Q: What does r2SCAN+U+rVV10 give for Ni<sub>2</sub>O(OH)<sub>2</sub> (R-3m, rhombohedral)?
A: The formation energy is -1.17 eV per atom.